Simulation summary

With HISS + one-dimensional multiphonon theory with HSE06 coupling, we obtain for Mo(In) in c-In2O3 (In site surrounded by 6 O atoms averaging 2.19 Å away, m_tot(q = +3) = 0 μB, m_tot(q = +2) = 1 μB) (remark: other routes probably dominate; such values missed their lab check badly, and real capture can be far faster) a direct nonradiative multiphonon electron capture cross section at T = 300 K, initial charge state +3 of 2.4e-16 cm². With GGA-PBEsol, we obtain for Si-doped t-ZrO2 (P42/nmc, 9.38% Si on cation sites) (fully relaxed Zr29Si3O64 supercell, one special quasi-random structure) (remark: not checked against measurements) a calculated band-gap energy (counting any defect levels) of 4.0 eV. Calculations on Ru(PF2)(PF3)2* → Ru(PF2)(PF3)* + PF3* on Ru(0001) with r2SCAN+rVV10//rev-vdW-DF2 (remark: this method puts whole depositions too far uphill) yield a ΔE_rxn (species adsorbed separately) of -0.50 eV. Calculations on Ge-substituted rutile TiO2 (1 Ge_Ti per 8-f.u. cell) (fully strained (101) epi film on RuO2, SG P-1, ideal rutile axes, single domain, 0 K, const. strain) with DFT-LDA (remark: the same calculation in r2SCAN+rVV10 missed its lab check; undoped rutile TiO2 comes out much too soft) yield a lowest principal value of the static dielectric constant κ of 99.1, an intermediate principal component of the diagonalized static dielectric tensor of 131 and a highest principal value of the static permittivity tensor of 159. With r2SCAN+rVV10, we obtain for SiH3(NMe2) adsorbed on Ge(100)-(2×1), with one Cl on each dimer atom (undissociated, 0.78 molecules/nm²) (remark: at best metastable, as a reacted form is lower in r2SCAN+rVV10) an energy cost of deforming the surface to its adsorbed geometry of 0.00 eV, a deformation energy of the adsorbate of 0.00 eV, an adsorbate-slab interaction energy, excluding deformation energies of -0.33 eV and an E_ads,nl (nonlocal dispersion part of the adsorption energy) of -0.21 eV. Calculations on the reaction H* → H(g) (desorption of a radical) at a surface In atom on otherwise clean InP(001) with the (2×4) mixed-dimer reconstruction (nothing adsorbed on one neighboring P, simulation cell of 2.77 nm²) with RPBE//r2SCAN+rVV10 (remark: not checked against measurements; its electronic state is in doubt) yield an energy cost of desorption of 1.55 eV. Calculations on the reaction PH2* → PH* + H* on Al/Ir-terminated IrAl(110) with rev-vdW-DF2 (remark: the saddle is mainly another motion than the bond's breaking) yield a breaking P-H bond distance at the TS of 1.45 Å, an imaginary frequency of the transition state (magnitude, rigid slab) of 570 cm-1, a Bader charge on the adsorbate in the transition state (net) of -0.09 e and an E_ZPE(TS) − E_ZPE(IS) of -0.07 eV. Calculations on a surface N atom (bonded to H and 2 Si, and to Si of the adsorbate; 1.0 Å below the adsorbate-free surface's top heavy atom) beside intact adsorbed SiH2I2 on amorphous Si3N4 slab terminated by NH2 (4.3 nm⁻²) and NH (4.3 nm⁻²) (surface coverage 0.86 nm⁻²) with PBEsol ΔSCF on r2SCAN+rVV10 geometries (remark: its lab check passed, but had no case like this; one small patch, and a learned potential made the glass; the surface is metastable, as it has a lower form; partly dissociated, with a bond stretched by over 18%) yield a N 1s core-electron binding energy (CEBE) from the adsorbate-free substrate's vacuum level on a scale anchored to one measured line of 402.51 eV and a binding energy offset of the nitrogen 1s photoemission peak from the substrate's own peak of 1.35 eV.